substitutional H on an O site (H_O) in amorphous InGaZnO4 quenched at 3 K/ps, Zn–H–In bridge in charge state +1, Zn–H 1.72 Å, H–In 1.96 Å, min. H···O separation 2.58 Å by DFT-r2SCAN (remark: a learned potential made the glass; this method's wavenumbers just missed their lab check) -> wavenumber of the stiffest harmonic H mode 1298 cm-1, Bader charge of H -0.45 e
O vacancy holding one H in amorphous In-Zn oxide (In:Zn = 1:5), net charge +1, H bridging three Zn atoms at 1.76, 1.78 and 1.97 Å, minimum H–O separation 2.75 Å by DFT-r2SCAN (remark: a learned potential made the glass; this method's wavenumbers just missed their lab check) -> wavenumber of the stiffest harmonic H mode 1293 cm-1, Bader charge of H -0.48 e